Computed values

| Crystal | Space group | System | Functional | Remark | Result |
|---|---|---|---|---|---|
| Ag₄TeO₅ | #87 | - | r2SCANh | - | ΔEf -0.5 eV atom⁻¹ |
| FeHfNS₂ | #156 | - | r2SCAN+rVV10 | - | maximum magnetic moment on an individual atom 3.58 μ_B; μ_0M_s 0.00 T; magnitude of the spin polarization at the Fermi level 98 %; energy of the lowest non-ferromagnetic order relative to the ferromagnetic state -321 meV per magnetic atom |
| Co2O3 | I-4m2 | start: r²SCAN | DFT (r2SCAN) | - | energy gap Eg of the r²SCAN calculation used as input to G₀W₀ 0.83 eV |
| CuZr₂N₃ (0001) surface | #194 | - | r2SCAN | may be polar | surface energy γ 1.7 J/m² |